DFT results

With G₀W₀@r²SCAN, before the exciton, we obtain for InAl2N3 (#186) a calculated Eg (G0W0, no excitonic correction) of 2.78 eV. With GGA-PBEsol, we obtain for Sc3AsTe2 (#12) an atomic volume of 22.9 Å³/atom. Calculations on AgGaTeS (#9) with AMSET without the carriers' screening of phonons (r²SCAN's bands fitted to HSE06's, with spin-orbit coupling) yield an n-type carrier mobility at 600 K computed with AMSET of 180 cm²/(V s), a thermoelectric power from AMSET for 10¹⁹ electrons/cm³ at 600 K of -164 μV/K, an AMSET electron mobility along the second-best axis at 600 K of 175 cm²/(V s), an inverse electron lifetime due to polar phonons in the impurity-free crystal at 600 K of 52.5 per ps, a relative contribution of polar optical phonons to electron scattering in the pure crystal at 600 K of 92 % and an electron conductivity σn at 600 K (10¹⁹ electrons/cm³, AMSET) of 208 S/cm. Calculations on ScCu4Hg (#216) with r²SCAN yield a mass density of 9.73 g/cm^3, a decomposition energy (negative if stable) of -53 meV per atom, a cohesive energy per atom of 3.57 eV per atom and a density of states at the Fermi level of 0.50 per eV per atom. Calculations on Mg2Nb2VO8 (C2/c) with HSE06, on the structure from r²SCAN+U, of the electrons alone, at long wavelengths yield a refractive index anisotropy (Δn) of 0.077 and a refractive index of 2.137. With r²SCAN+rVV10, we obtain for CaGaGeH (#156) an a-axis lattice thermal conductivity at 300 K (r2SCAN, phonon BTE) of 6.90 W/(m K), a r2SCAN lattice thermal conductivity κL in the b direction at 300 K from the phonon Boltzmann equation of 6.90 W/(m K), a lattice thermal conductivity κL in the c direction at 300 K from the phonon BTE with the r2SCAN functional of 4.32 W/(m K), a mean free path above which phonons carry half of the heat at 300 K (Boltzmann transport, r²SCAN) of 23.6 nm, an average LTC at 300 K excluding isotope scattering, from r2SCAN Boltzmann transport calculations of 6.25 W/(m K) and a four-phonon (4ph) share of scattering among the phonons responsible for heat transport at 300 K from the Peierls–Boltzmann equation in r2SCAN of 8.2 %. With HSE, we obtain for scheelite SrWO4 (I41/a) a calculated minimum direct energy gap of 6.18 eV, a calculated fundamental gap including spin–orbit effects of 6.13 eV, a mass density of 6.27 g/cm^3 and a decomposition energy (negative if stable) of -134 meV per atom. In the lab, it shows a density of 6.372 g/cm³ (tetragonal, X-ray). Calculations on Hf3SnO8 (#3) with HSE06, of the electrons alone, at long wavelengths yield a refractive index anisotropy (Δn) of 0.062 and a refractive index of 2.018. Calculations on orthorhombic La2TiO5 with G₀W₀@r²SCAN, with spin-orbit coupling where it matters, averaged at 300 K, over all directions yield an average electron effective mass (G0W0) of 3.501 m0. Calculations on CuNbO3 (C2/m) with the Bethe-Salpeter equation for an X-ray absorption spectrum (on r²SCAN's bands) (remark: at one of O's 4 sites) yield an O K-edge XANES first-peak cross section (BSE) of 1.71 Mb. With HSE, we obtain for Al2CS (#122) a calculated bandgap energy of 2.52 eV. With r²SCAN+rVV10, we obtain for In6Se7(102) surface (#11) a surface energy per unit area of 0.43 J m⁻². With HSE06 with spin-orbit coupling where it matters, averaged at 300 K, over all directions, we obtain for ZnSiAsP (#9) an average effective mass of holes with the HSE06 hybrid functional of 0.372 m0. Calculations on Sr6Nb2O11 (#1) with r²SCAN+rVV10 yield a formation energy from the elements of -3.20 eV per atom. With r²SCAN, we obtain for Mn2VO5 (Pnma) a bulk elastic modulus of 121 GPa. With r²SCAN, we obtain for Ru3Rh7 (#187) a majority-minus-minority spin polarisation of the current of 0.00 %, a minimum plasma frequency over all directions of 5.32 eV, an intraband plasma frequency maximised over crystal directions of 7.98 eV, a bulk resistivity times mean free path, ρ0λ of 5.0 10⁻¹⁶ Ω m², a ρ × λ (best axis) of 4.1 10⁻¹⁶ Ω m² and a worst-axis ρλ product of 8.8 10⁻¹⁶ Ω m².